First-principles data

According to r2SCAN+U, V12O29 in No. 2 has a nearest-neighbour V–O distance of 1.55 Å.